formula & system & functional & remark & transition-state energy referenced to the reactants at infinite separation [eV] & shift of the transition-state energy by the inhibitor, inhibited less uninhibited surface, each at its best site [eV] \\
\hline
clean Cu(111) & reaction TiBr4 → TiBr3* + Br* at a full inhibitor layer of butanethiol (bound by BuSH → C4H9S* + ½ H2; 6.1 per nm²), slab cell with a surface area of 1.48 nm² & rev-vdW-DF2//r2SCAN+rVV10 & not checked against measurements; an inhibitor lifts off the surface, over an unknown barrier; includes a rearrangement of the surface; the inhibitors move aside, over an unknown barrier; the top may be a constrained point on the way into the layer & 1.89 & 3.07 \\
clean TiN(100) & reaction WOCl4 → WOCl3* + Cl* at a full inhibitor layer of butanethiol (bound by BuSH → C4H9S* + ½ H2; 5.6 per nm²), less one molecule per cell,, slab cell with a surface area of 1.78 nm² & optB88-vdW//r2SCAN+rVV10 & not checked against measurements; other bonds change too; the inhibitors move aside, over an unknown barrier; the reference layer relaxed to a lower form; the top may be a constrained point on the way into the layer & -0.06 & 3.87 \\